First-principles data

Calculations on Sc on Hf's site next to a vacancy of O in monoclinic HfO2 [P21/c] (charge +2, spin 1/2, on the O site with 3 Hf at a mean 2.08 Å, about C1 symmetry, nucleus: Hf with 7 O at 2.04 to 2.31 Å, 2.31 Å from the atom with the most spin) with DD-PBE0 on HSE06 geometries (remark: the isotropic part lacks core polarization) yield an isotropic hyperfine coupling constant of ¹⁷⁷Hf of -15.2 MHz and a ¹⁷⁷Hf anisotropic hyperfine parameter b (A∥ = a + 2b) of -0.48 MHz.